Relaxed structures from a DFT study of these cases:
- tricarbonyl(trimethylenemethane)ruthenium adsorbed on a full inhibitor layer of (dimethylamino)trimethylsilane (bound by SiMe3(NMe2) + H* → SiC3H9* + C2H7N; 2.5 per nm²) on α-cristobalite SiO2(101) with 4.9 single silanols per nm²
- the reaction O-H* + Ru(tmm)(CO)3 → O-Ru(CO)3(tmm·H)* (Ru(tmm)(CO)3 = tricarbonyl(trimethylenemethane)ruthenium) at a full inhibitor layer of (dimethylamino)trimethylsilane (bound by SiMe3(NMe2) + H* → SiC3H9* + C2H7N; 2.5 per nm²) on α-cristobalite SiO2(101) with 4.9 single silanols per nm²
- the reaction Ru(tmm)(CO)3 → Ru(tmm)(CO)2* + CO (Ru(tmm)(CO)3 = tricarbonyl(trimethylenemethane)ruthenium) at a full inhibitor layer of (dimethylamino)trimethylsilane (bound by SiMe3(NMe2) + H* → SiC3H9* + C2H7N; 2.5 per nm²) on α-cristobalite SiO2(101) with 4.9 single silanols per nm²
- tricarbonyl(trimethylenemethane)ruthenium adsorbed on a full inhibitor layer of (dimethylamino)trimethylsilane (bound by SiMe3(NMe2) + H* → SiC3H9* + C2H7N; 2.5 per nm²), less one molecule per cell, on α-cristobalite SiO2(101) with 4.9 single silanols per nm²
- the reaction O-H* + Ru(tmm)(CO)3 → O-Ru(CO)3(tmm·H)* (Ru(tmm)(CO)3 = tricarbonyl(trimethylenemethane)ruthenium) at a full inhibitor layer of (dimethylamino)trimethylsilane (bound by SiMe3(NMe2) + H* → SiC3H9* + C2H7N; 2.5 per nm²), less one molecule per cell, on α-cristobalite SiO2(101) with 4.9 single silanols per nm²
- the reaction Ru(tmm)(CO)3 → Ru(tmm)(CO)2* + CO (Ru(tmm)(CO)3 = tricarbonyl(trimethylenemethane)ruthenium) at a full inhibitor layer of (dimethylamino)trimethylsilane (bound by SiMe3(NMe2) + H* → SiC3H9* + C2H7N; 2.5 per nm²), less one molecule per cell, on α-cristobalite SiO2(101) with 4.9 single silanols per nm²

They can include metastable forms and reference structures, such as a clean host or a free molecule. Learned potentials proposed many of the starting structures, and made any amorphous part.

A slab (C19H54O67RuSi36), relaxed in r2SCAN+rVV10 with the first 40 atoms held:
177
Lattice="12.8567 0 0 -2.0524 12.6918 0 0 0 30" pbc="T T F"
H 7.08 2.814 6
H 3.353 5.987 6
H -0.375 9.16 6
H 8.755 12.333 6
H 1.73 0.184 6.474
H 10.859 3.357 6.474
H 7.132 6.53 6.474
H 3.405 9.703 6.474
O 5.86 1.102 7.332
O 2.133 4.275 7.332
O 11.262 7.448 7.332
O 7.535 10.621 7.332
Si 6.589 2.542 7.355
Si 2.862 5.715 7.355
Si -0.866 8.888 7.355
Si 8.264 12.061 7.355
Si 2.254 0.295 7.843
O 9.267 0.518 7.774
Si 11.383 3.467 7.843
O 5.539 3.691 7.774
Si 7.656 6.64 7.843
O 1.812 6.864 7.774
Si 3.929 9.813 7.843
O 10.941 10.037 7.774
O 0 2.816 7.898
O 9.129 5.989 7.898
O 5.402 9.162 7.898
O 1.675 12.335 7.898
Si 5.232 0.017 8.345
O 2.383 1.84 8.29
Si 1.505 3.19 8.345
O 11.512 5.013 8.29
Si 10.634 6.363 8.345
O 7.785 8.186 8.29
Si 6.907 9.536 8.345
O 4.058 11.358 8.29
O 7.806 2.577 8.414
O 4.078 5.75 8.414
O 0.351 8.923 8.414
O 9.481 12.096 8.414
Si 9.099 1.717 8.845
Si 5.378 4.893 8.846
Si 1.647 8.065 8.84
Si 10.784 11.241 8.847
O 10.407 2.668 8.866
O 6.681 5.847 8.864
O 2.953 9.016 8.865
O -0.774 12.199 8.862
O 5.221 0.651 9.834
O 1.569 3.805 9.839
O 10.647 6.971 9.844
O 6.99 10.146 9.842
O 8.847 1.116 10.32
O 5.182 4.313 10.337
O 1.405 7.461 10.313
O 10.628 10.665 10.343
O 0.11 2.142 11.23
O 5.525 8.47 11.198
Si 4.627 0.395 11.312
Si 0.922 3.537 11.29
O 9.268 5.29 11.319
Si 10.035 6.714 11.315
Si 6.341 9.862 11.29
O 1.806 11.663 11.31
O -0.095 4.746 11.628
O 5.32 11.066 11.626
O 3.628 1.586 11.742
O 9.035 7.918 11.699
Si 9.417 1.277 11.821
Si 1.976 7.642 11.811
O 10.887 0.619 11.908
Si 5.707 4.519 11.852
O 3.44 6.974 11.918
Si -1.73 10.882 11.866
O 7.158 3.843 12.042
O -0.274 10.232 12.116
O 9.553 2.833 12.225
O 5.848 6.079 12.245
O 2.122 9.201 12.196
Si 12.384 1.085 12.307
Si 4.951 7.423 12.288
O -1.615 12.442 12.269
O 5.843 0.395 12.378
Si 8.697 4.197 12.375
O 11.22 6.723 12.421
Si 1.28 10.569 12.389
O 2.048 3.521 12.454
O 7.454 9.816 12.469
Si 5.088 12.206 12.746
O 8.429 0.488 12.831
O 4.65 3.801 12.834
Si -0.303 5.879 12.759
O 0.963 6.882 12.815
Si 8.847 9.062 12.833
O 10.051 10.142 12.809
Si 3.418 2.748 12.856
O 5.02 8.134 13.734
O 12.407 1.791 13.755
O 8.774 4.752 13.894
O 1.473 11.12 13.904
H 9.634 4.999 14.249
O -0.569 5.205 14.217
H 2.385 11.248 14.197
O 4.741 11.513 14.181
O 3.292 2.165 14.345
O 8.813 8.428 14.309
H -0.104 4.382 14.402
H 5.157 10.664 14.363
H -0.875 8.198 14.629
H 6.3 2.793 14.75
H 2.772 6.25 14.731
H -1.234 9.878 15.016
H 10.324 11.653 15.045
H 9.81 0.481 15.057
H 6.263 1.062 15.112
H 5.718 5.341 15.083
H 2.31 7.899 15.149
Si 12.111 1.371 15.337
H 9.78 2.221 15.33
H 6.959 6.562 15.295
Si 4.759 7.618 15.297
H -0.96 12.406 15.303
C 2.984 7.078 15.413
C -1.348 8.853 15.364
C 5.964 2.047 15.473
C 10.276 1.291 15.623
C 5.969 6.25 15.635
C -2.003 12.411 15.628
Si 9.745 8.341 15.686
Si 4.13 2.125 15.785
H 10.548 6.003 15.8
H 1 2.994 15.96
H 1.562 12.409 16.133
H 3.726 4.557 16.153
H 8.824 6.074 16.233
H 6.049 9.544 16.177
C 9.782 6.587 16.318
H -0.775 8.765 16.293
H 4.306 9.857 16.29
H 6.504 2.226 16.407
C 0.02 2.724 16.364
H 12.251 3.62 16.397
H 2.726 6.753 16.422
C 5.077 9.091 16.393
H 8.694 10.425 16.554
C 3.552 0.631 16.726
H 10.061 1.121 16.682
H 6.023 5.997 16.696
H 10.819 12.106 16.677
C 3.715 3.658 16.769
H 2.513 0.745 17.046
H 0.048 6.639 16.967
C 8.934 9.439 16.958
H 2.729 3.579 17.235
H 8.008 8.99 17.324
H 0.169 2.402 17.398
H 10.059 6.592 17.377
H 5.094 8.788 17.443
O 1.773 9.868 17.421
H 4.16 0.491 17.624
H 4.445 3.802 17.57
H 1.049 5.241 17.606
C 0.467 6.128 17.825
H 9.59 9.586 17.821
C 1.671 8.987 18.144
H -1.24 8.046 18.562
O 4.294 6.4 19.026
C -0.186 6.224 19.092
C 3.235 6.821 19.141
Ru 1.453 7.488 19.315
C -0.786 7.492 19.374
H 1.104 4.739 20.006
C 0.528 5.639 20.185
H -1.199 7.667 20.36
C 1.73 8.426 20.959
H 0.147 5.771 21.189
O 1.856 8.977 21.954

A slab (C19H54O67RuSi36), relaxed in r2SCAN+rVV10 with the first 40 atoms held:
177
Lattice="12.8567 0 0 -2.0524 12.6918 0 0 0 30" pbc="T T F"
H 7.08 2.814 6
H 3.353 5.987 6
H -0.375 9.16 6
H 8.755 12.333 6
H 1.73 0.184 6.474
H 10.859 3.357 6.474
H 7.132 6.53 6.474
H 3.405 9.703 6.474
O 5.86 1.102 7.332
O 2.133 4.275 7.332
O 11.262 7.448 7.332
O 7.535 10.621 7.332
Si 6.589 2.542 7.355
Si 2.862 5.715 7.355
Si -0.866 8.888 7.355
Si 8.264 12.061 7.355
Si 2.254 0.295 7.843
O 9.267 0.518 7.774
Si 11.383 3.467 7.843
O 5.539 3.691 7.774
Si 7.656 6.64 7.843
O 1.812 6.864 7.774
Si 3.929 9.813 7.843
O 10.941 10.037 7.774
O 0 2.816 7.898
O 9.129 5.989 7.898
O 5.402 9.162 7.898
O 1.675 12.335 7.898
Si 5.232 0.017 8.345
O 2.383 1.84 8.29
Si 1.505 3.19 8.345
O 11.512 5.013 8.29
Si 10.634 6.363 8.345
O 7.785 8.186 8.29
Si 6.907 9.536 8.345
O 4.058 11.358 8.29
O 7.806 2.577 8.414
O 4.078 5.75 8.414
O 0.351 8.923 8.414
O 9.481 12.096 8.414
Si 9.1 1.717 8.846
Si 5.378 4.894 8.846
Si 1.646 8.065 8.839
Si 10.784 11.241 8.847
O 10.407 2.668 8.866
O 6.682 5.847 8.864
O 2.953 9.015 8.866
O -0.773 12.198 8.862
O 5.226 0.651 9.834
O 1.571 3.808 9.838
O 10.647 6.972 9.843
O 6.987 10.137 9.845
O 8.849 1.118 10.323
O 5.183 4.319 10.339
O 1.393 7.46 10.31
O 10.628 10.669 10.345
O 0.106 2.142 11.213
O 5.511 8.474 11.225
Si 4.626 0.391 11.31
Si 0.918 3.538 11.287
O 9.256 5.297 11.316
Si 10.028 6.719 11.311
Si 6.338 9.86 11.295
O 1.804 11.66 11.3
O -0.095 4.749 11.626
O 5.321 11.072 11.62
O 3.629 1.584 11.74
O 9.032 7.928 11.688
Si 9.414 1.285 11.827
Si 1.966 7.64 11.806
O 10.884 0.63 11.922
Si 5.701 4.525 11.855
O 3.427 6.964 11.904
Si -1.734 10.889 11.87
O 7.152 3.85 12.052
O -0.277 10.237 12.121
O 9.544 2.841 12.228
O 2.117 9.198 12.19
Si 12.386 1.096 12.304
O 5.836 6.083 12.261
Si 4.928 7.42 12.302
O -1.618 12.449 12.27
O 5.837 0.385 12.384
Si 8.691 4.207 12.379
O 11.211 6.723 12.418
Si 1.279 10.569 12.383
O 2.041 3.512 12.454
O 7.448 9.817 12.475
Si 5.09 12.204 12.746
O 8.423 0.495 12.836
O 4.642 3.803 12.832
Si -0.311 5.882 12.758
O 0.954 6.885 12.814
Si 8.845 9.065 12.83
O 10.045 10.15 12.809
Si 3.415 2.745 12.853
O 12.43 1.822 13.739
O 4.954 8.115 13.758
O 8.771 4.768 13.896
O 1.489 11.126 13.894
H 9.627 5.037 14.244
O -0.591 5.212 14.213
H 2.406 11.27 14.161
O 4.758 11.492 14.179
O 3.302 2.164 14.344
O 8.815 8.419 14.3
H 5.117 10.606 14.307
H -0.049 4.456 14.457
H -0.933 8.341 14.549
H 6.295 2.687 14.591
H 2.838 6.011 14.749
H 9.73 0.786 15.115
H 6.313 0.99 15.079
H 5.941 5.422 15.104
H -1.269 9.97 15.126
H 10.178 11.744 15.069
H 2.234 7.614 15.162
Si 12.108 1.487 15.333
H 9.867 2.536 15.267
Si 4.697 7.567 15.314
C 6.008 1.991 15.383
H 6.999 6.787 15.392
C 2.98 6.86 15.424
C -1.371 8.914 15.37
H -1.08 12.411 15.394
C 10.276 1.586 15.622
C 6.044 6.344 15.681
Si 9.735 8.368 15.689
C 10.721 12.478 15.672
Si 4.184 2.084 15.755
H 10.577 6.05 15.802
H 1.112 3.007 15.866
H 1.574 12.37 16.085
H 4.139 4.51 16.232
H 6.59 2.253 16.271
C 0.145 2.787 16.327
H 8.866 6.088 16.292
C 9.815 6.622 16.338
H -0.768 8.717 16.263
H 5.792 9.57 16.295
H 4.031 9.773 16.254
H -0.425 3.714 16.417
H 2.764 6.516 16.438
C 4.836 9.054 16.423
H 8.664 10.45 16.5
C 3.587 0.588 16.686
H 10.054 1.511 16.69
H 6.09 6.077 16.74
H 10.623 12.185 16.72
C 3.865 3.608 16.777
C 8.856 9.46 16.922
H 5.014 12.348 16.934
H 2.552 0.723 17.008
H 2.825 3.702 17.091
H 7.899 9.018 17.208
H 6.706 11.689 17.205
H 0.343 2.435 17.343
H 10.129 6.655 17.385
H 4.778 8.746 17.47
H 4.185 0.425 17.587
C 5.867 12.252 17.595
H 4.483 3.574 17.68
H 9.444 9.59 17.834
H 6.134 1.308 18.537
C 8.176 0.578 18.563
O 2.554 10.637 19.071
H 8.043 12.425 19.113
C 7.014 1.167 19.153
C 3.595 11.036 19.33
C 9.237 0.286 19.476
Ru 5.343 11.717 19.706
O 6.751 9.007 19.782
C 6.215 10.019 19.764
H 7.138 1.86 19.975
H 9.417 0.96 20.305
C 5.122 11.923 21.597
O 4.992 12.083 22.722

A slab (C12H48O64Si36), relaxed in r2SCAN+rVV10 with the first 40 atoms held:
160
Lattice="12.8567 0 0 -2.0524 12.6918 0 0 0 25" pbc="T T F"
H 7.08 2.814 6
H 3.353 5.987 6
H -0.375 9.16 6
H 8.755 12.333 6
H 1.73 0.184 6.474
H 10.859 3.357 6.474
H 7.132 6.53 6.474
H 3.405 9.703 6.474
O 5.86 1.102 7.332
O 2.133 4.275 7.332
O 11.262 7.448 7.332
O 7.535 10.621 7.332
Si 6.589 2.542 7.355
Si 2.862 5.715 7.355
Si -0.866 8.888 7.355
Si 8.264 12.061 7.355
Si 2.254 0.295 7.843
O 9.267 0.518 7.774
Si 11.383 3.467 7.843
O 5.539 3.691 7.774
Si 7.656 6.64 7.843
O 1.812 6.864 7.774
Si 3.929 9.813 7.843
O 10.941 10.037 7.774
O 0 2.816 7.898
O 9.129 5.989 7.898
O 5.402 9.162 7.898
O 1.675 12.335 7.898
Si 5.232 0.017 8.345
O 2.383 1.84 8.29
Si 1.505 3.19 8.345
O 11.512 5.013 8.29
Si 10.634 6.363 8.345
O 7.785 8.186 8.29
Si 6.907 9.536 8.345
O 4.058 11.358 8.29
O 7.806 2.577 8.414
O 4.078 5.75 8.414
O 0.351 8.923 8.414
O 9.481 12.096 8.414
Si 9.102 1.722 8.844
Si 5.379 4.895 8.841
Si 1.648 8.067 8.839
Si 10.778 11.239 8.847
O 10.409 2.671 8.865
O 6.68 5.851 8.864
O 2.955 9.017 8.866
O -0.772 12.189 8.866
O 5.265 0.642 9.842
O 1.553 3.805 9.845
O 10.701 7 9.82
O 6.933 10.079 9.868
O 8.873 1.155 10.335
O 5.191 4.303 10.325
O 1.424 7.471 10.318
O 10.549 10.67 10.339
O 9.275 5.32 11.241
Si 4.679 0.363 11.322
O 0.175 2.114 11.264
Si 0.963 3.526 11.326
Si 10.074 6.726 11.272
O 1.889 11.619 11.285
Si 6.371 9.888 11.367
O 5.556 8.509 11.529
O 9.054 7.93 11.613
O -0.057 4.719 11.718
O 5.396 11.134 11.67
Si 9.472 1.332 11.824
O 3.646 1.52 11.752
Si 5.758 4.477 11.825
Si 2.004 7.647 11.811
Si -1.711 10.833 11.834
O 10.924 0.64 11.902
O 3.461 6.961 11.916
O -0.242 10.174 11.893
O 7.228 3.824 11.965
O 9.631 2.885 12.249
O 2.164 9.199 12.225
Si 12.434 1.052 12.323
Si 8.749 4.236 12.326
O 5.883 6.027 12.261
Si 1.268 10.543 12.321
O -1.602 12.381 12.282
O 5.86 0.371 12.435
O 2.13 3.492 12.446
O 11.238 6.712 12.387
Si 4.946 7.334 12.453
O 7.579 9.925 12.451
O 4.741 3.711 12.802
Si -0.278 5.903 12.804
O 0.975 6.921 12.82
Si 8.899 9.039 12.776
O 10.169 10.037 12.848
Si 5.162 12.265 12.797
O 8.465 0.594 12.85
Si 3.482 2.699 12.855
O 12.465 1.727 13.781
O 8.939 4.818 13.834
O 1.205 11.119 13.831
H 2.568 5.694 14.012
H 8.745 5.748 13.991
O 4.903 7.743 14.015
O 8.752 8.252 14.172
O -0.406 5.347 14.318
H 2.012 11.303 14.32
O 4.919 11.606 14.262
O 3.417 2.13 14.358
H 11.795 4.661 14.472
H 6.537 2.319 14.609
H 5.617 11.065 14.644
H 8.637 12.135 14.72
H 2.063 8.835 14.936
H 3.789 4.888 14.988
C 3.076 5.713 14.971
H 9.775 0.876 15.186
H -1.071 12.073 15.219
H 5.98 3.844 15.286
Si 3.969 7.3 15.332
C 10.651 0.272 15.434
Si 12.227 1.261 15.354
C 6.027 2.768 15.465
H 3.202 12.403 15.476
H 6.364 9.168 15.586
Si 4.348 2.002 15.732
H 2.319 5.522 15.736
C 2.824 8.714 15.708
H 7.406 10.606 15.705
H 1.731 0.865 15.755
Si 8.735 8.556 15.803
H 3.377 9.655 15.786
H 10.306 10.459 15.805
C 0.839 0.25 15.864
H 11.169 8.931 15.965
H 11.161 3.354 16.147
C 7.219 9.606 16.105
C 4.574 0.206 16.172
H 0.074 3.474 16.215
H 7.902 6.252 16.237
H 1.576 12.356 16.22
H 6.651 2.601 16.348
C 10.275 9.477 16.278
C 12.081 2.807 16.378
H 8.454 12.546 16.433
H 9.649 6.378 16.46
H 5.752 6.136 16.601
C 8.697 6.891 16.626
H 2.309 8.549 16.658
C 5.043 6.938 16.813
H -1.277 12.598 16.899
H 3.38 3.91 17.024
H 5.043 0.14 17.158
C 3.465 2.831 17.151
H 5.595 7.79 17.206
H 6.968 9.72 17.161
H 2.46 2.428 17.294
H 12.046 2.561 17.442
H 10.332 9.624 17.359
H 4.384 6.577 17.609
H 8.551 6.978 17.705
H 4.025 2.648 18.073

A slab (C19H54O67RuSi36), relaxed in r2SCAN+rVV10 with the first 40 atoms held:
177
Lattice="12.8567 0 0 -2.0524 12.6918 0 0 0 30" pbc="T T F"
H 7.08 2.814 6
H 3.353 5.987 6
H -0.375 9.16 6
H 8.755 12.333 6
H 1.73 0.184 6.474
H 10.859 3.357 6.474
H 7.132 6.53 6.474
H 3.405 9.703 6.474
O 5.86 1.102 7.332
O 2.133 4.275 7.332
O 11.262 7.448 7.332
O 7.535 10.621 7.332
Si 6.589 2.542 7.355
Si 2.862 5.715 7.355
Si -0.866 8.888 7.355
Si 8.264 12.061 7.355
Si 2.254 0.295 7.843
O 9.267 0.518 7.774
Si 11.383 3.467 7.843
O 5.539 3.691 7.774
Si 7.656 6.64 7.843
O 1.812 6.864 7.774
Si 3.929 9.813 7.843
O 10.941 10.037 7.774
O 0 2.816 7.898
O 9.129 5.989 7.898
O 5.402 9.162 7.898
O 1.675 12.335 7.898
Si 5.232 0.017 8.345
O 2.383 1.84 8.29
Si 1.505 3.19 8.345
O 11.512 5.013 8.29
Si 10.634 6.363 8.345
O 7.785 8.186 8.29
Si 6.907 9.536 8.345
O 4.058 11.358 8.29
O 7.806 2.577 8.414
O 4.078 5.75 8.414
O 0.351 8.923 8.414
O 9.481 12.096 8.414
Si 5.37 4.897 8.83
Si 1.649 8.066 8.833
Si 10.779 11.236 8.838
Si 9.103 1.719 8.853
O 10.409 2.671 8.865
O 6.682 5.842 8.869
O 2.954 9.018 8.863
O -0.776 12.192 8.867
O 5.282 0.728 9.796
O 10.739 6.978 9.846
O 1.535 3.744 9.875
O 6.93 10.09 9.865
O 5.065 4.338 10.307
O 1.453 7.437 10.299
O 10.569 10.592 10.298
O 8.922 1.134 10.351
O 2.022 11.556 11.078
O 9.563 5.152 11.237
Si 4.746 0.32 11.258
Si 10.26 6.61 11.349
Si 1.096 3.493 11.419
Si 6.488 9.79 11.386
O 0.306 2.087 11.505
O 7.302 3.798 11.509
O 5.798 8.34 11.522
Si 5.812 4.375 11.725
O -0.103 10.114 11.739
Si 9.528 1.25 11.849
O 3.663 1.363 11.825
O 3.586 6.94 11.799
Si 2.118 7.625 11.752
O 9.149 7.702 11.806
Si -1.596 10.72 11.75
O 5.425 10.915 11.83
O 11.015 0.639 11.91
O 0.133 4.685 11.898
O 2.323 9.191 12.105
Si 1.402 10.516 12.149
Si 8.725 4.153 12.186
O -1.507 12.264 12.183
O 5.983 0.328 12.296
O 5.927 5.874 12.348
Si 12.534 0.914 12.409
O 9.561 2.786 12.361
O 2.364 3.484 12.431
Si 5.046 7.24 12.43
O 7.766 9.867 12.375
O 11.424 6.632 12.467
O 8.58 0.399 12.849
O 4.994 3.462 12.753
O 1.148 6.955 12.835
Si 9.036 8.959 12.816
O 10.363 9.871 12.783
Si 5.198 12.176 12.808
Si 3.633 2.595 12.88
Si -0.069 5.875 12.99
O 8.459 4.847 13.639
H 7.789 5.54 13.609
O 1.376 11.199 13.62
H 2.985 5.551 13.716
O 12.566 1.27 13.974
O 4.94 7.71 13.98
H 2.192 11.25 14.126
H 10.701 4.183 14.179
H 6.668 1.881 14.318
O 8.847 8.428 14.319
O 4.775 11.711 14.305
O 3.57 2.114 14.414
H 1.995 8.867 14.426
O -0.106 5.359 14.486
C 3.307 5.616 14.751
H 5.42 11.209 14.817
H 4.195 4.984 14.857
O -0.436 8.796 14.909
H -0.587 11.605 14.903
H 6.033 9.498 14.988
H 10.68 10.855 14.992
H 11.591 3.013 15.13
C 10.73 3.668 15.127
H 9.931 6.231 15.103
H 9.817 3.07 15.212
H 6.524 3.389 15.211
Si 3.839 7.337 15.202
H 10.159 0.288 15.338
C 6.36 2.311 15.27
H 2.511 5.171 15.343
C 2.667 8.773 15.268
H 3.297 9.669 15.3
H 7.296 10.739 15.282
Si 12.615 0.6 15.488
H 6.462 6.72 15.503
C -0.337 7.822 15.489
C -1.532 11.606 15.451
Si 4.592 1.913 15.716
C 6.81 9.84 15.675
H 3.059 12.192 15.746
H 8.036 6.023 15.794
Si 8.109 8.508 15.785
H 7.023 1.913 16.045
C 10.289 5.956 16.086
C 7.371 6.826 16.092
C 10.866 0.475 16.152
H 0.772 2.762 16.202
H 2.079 8.76 16.187
H 1.367 12.45 16.213
C 4.434 0.148 16.305
C 10.751 4.624 16.26
H 1.873 1.411 16.355
Ru -0.422 6.148 16.408
C 0.841 1.717 16.511
H -1.322 11.28 16.476
H 6.366 10.086 16.643
H 10.534 1.377 16.667
H 4.278 4.095 16.883
H 9.828 6.464 16.921
H 10.349 8.718 16.855
H 8.737 12.337 16.86
C 4.508 7.341 16.953
C 4.133 3.044 17.127
H 7.116 6.671 17.14
H 5.218 8.146 17.143
C 9.335 9.037 17.089
C 1.297 5.735 17.219
H 9.354 10.126 17.168
H 4.952 6.402 17.274
H 4.723 0.083 17.358
C 11.436 4.301 17.438
H 3.109 2.921 17.478
H 11.942 3.347 17.5
H 0.633 1.645 17.582
H 3.642 7.528 17.592
H 4.798 2.81 17.965
O 2.117 5.475 17.972
C -0.79 6.971 18.032
H 9.072 8.64 18.073
H 11.156 4.744 18.386
O -1.012 7.503 19.023

A slab (C12H48O64Si36), relaxed in r2SCAN+rVV10 with the first 40 atoms held:
160
Lattice="12.8567 0 0 -2.0524 12.6918 0 0 0 25" pbc="T T F"
H 7.08 2.814 6
H 3.353 5.987 6
H -0.375 9.16 6
H 8.755 12.333 6
H 1.73 0.184 6.474
H 10.859 3.357 6.474
H 7.132 6.53 6.474
H 3.405 9.703 6.474
O 5.86 1.102 7.332
O 2.133 4.275 7.332
O 11.262 7.448 7.332
O 7.535 10.621 7.332
Si 6.589 2.542 7.355
Si 2.862 5.715 7.355
Si -0.866 8.888 7.355
Si 8.264 12.061 7.355
Si 2.254 0.295 7.843
O 9.267 0.518 7.774
Si 11.383 3.467 7.843
O 5.539 3.691 7.774
Si 7.656 6.64 7.843
O 1.812 6.864 7.774
Si 3.929 9.813 7.843
O 10.941 10.037 7.774
O 0 2.816 7.898
O 9.129 5.989 7.898
O 5.402 9.162 7.898
O 1.675 12.335 7.898
Si 5.232 0.017 8.345
O 2.383 1.84 8.29
Si 1.505 3.19 8.345
O 11.512 5.013 8.29
Si 10.634 6.363 8.345
O 7.785 8.186 8.29
Si 6.907 9.536 8.345
O 4.058 11.358 8.29
O 7.806 2.577 8.414
O 4.078 5.75 8.414
O 0.351 8.923 8.414
O 9.481 12.096 8.414
Si 9.1 1.719 8.847
Si 5.375 4.895 8.843
Si 1.648 8.065 8.84
Si 10.784 11.242 8.85
O 10.408 2.669 8.867
O 6.683 5.844 8.866
O 2.953 9.017 8.865
O -0.773 12.198 8.862
O 5.231 0.653 9.831
O 1.569 3.804 9.837
O 10.663 6.963 9.846
O 6.989 10.13 9.849
O 8.849 1.14 10.332
O 5.14 4.331 10.334
O 1.412 7.459 10.313
O 10.627 10.68 10.354
O 0.123 2.134 11.238
O 5.537 8.442 11.226
Si 4.628 0.385 11.303
Si 0.931 3.534 11.292
O 9.263 5.288 11.32
Si 10.061 6.697 11.317
Si 6.347 9.839 11.299
O 1.808 11.653 11.289
O -0.09 4.737 11.631
O 5.322 11.041 11.632
O 3.626 1.572 11.73
O 9.051 7.901 11.69
Si 9.407 1.285 11.841
Si 5.695 4.503 11.839
Si 1.977 7.642 11.812
O 10.882 0.64 11.922
O 7.152 3.823 11.948
O 3.439 6.965 11.927
Si -1.733 10.887 11.881
O -0.272 10.243 12.124
O 2.128 9.202 12.191
Si 12.38 1.098 12.325
O 9.522 2.83 12.295
O 5.846 6.054 12.285
Si 4.947 7.402 12.313
O -1.635 12.443 12.307
O 5.841 0.377 12.373
O 2.067 3.517 12.443
Si 8.669 4.198 12.364
O 11.237 6.699 12.427
Si 1.286 10.571 12.382
O 7.464 9.793 12.476
Si 5.084 12.187 12.743
O 8.424 0.467 12.834
Si 3.423 2.728 12.85
O 4.669 3.766 12.838
Si -0.278 5.861 12.78
O 0.96 6.9 12.818
Si 8.859 9.038 12.828
O 10.056 10.124 12.818
O 12.396 1.83 13.763
O 5.003 8.112 13.762
O 8.778 4.726 13.893
O 1.5 11.133 13.89
H 8.544 5.636 14.097
H -0.417 4.212 14.249
O -0.408 5.175 14.24
H 2.417 11.284 14.156
O 4.728 11.492 14.176
O 3.297 2.127 14.331
O 8.825 8.355 14.288
H 5.13 10.634 14.349
H -0.939 8.355 14.403
H 6.315 2.66 14.7
H 2.744 6.222 14.856
H 10.225 11.681 15.023
H 9.739 0.632 15.056
H 5.909 5.464 15.123
H 6.248 0.951 15.151
H 2.286 7.881 15.217
H -1.223 9.92 15.155
Si 12.082 1.413 15.35
H 9.802 2.373 15.336
Si 4.732 7.651 15.34
C -1.327 8.846 15.298
H -1.046 12.394 15.315
C 5.967 1.958 15.462
H 6.99 6.794 15.549
C 2.972 7.076 15.498
C 10.244 1.415 15.626
H 10.428 5.902 15.595
C 10.762 12.42 15.623
C 6.007 6.358 15.743
Si 9.789 8.297 15.659
Si 4.136 2.098 15.769
H 1.046 2.931 15.992
H 3.922 4.545 16.057
H -0.685 8.554 16.135
H 5.977 9.625 16.203
H 1.519 12.406 16.164
C 9.868 6.544 16.278
H 4.227 9.906 16.282
H 6.515 2.176 16.383
C 0.053 2.714 16.39
H -0.511 3.649 16.421
C 5.01 9.155 16.404
H 8.894 6.088 16.466
H 2.741 6.787 16.527
H 8.696 10.356 16.531
C 3.511 0.64 16.739
H 10.019 1.252 16.684
C 3.786 3.675 16.7
H 10.704 12.105 16.668
H 5.974 6.047 16.79
C 8.954 9.374 16.933
H 2.469 0.78 17.032
H 2.771 3.712 17.099
H 10.409 6.553 17.229
H 8.035 8.905 17.293
H 0.17 2.369 17.42
H 4.479 3.776 17.541
H 5.013 8.864 17.458
H 4.099 0.513 17.653
H 9.605 9.53 17.798
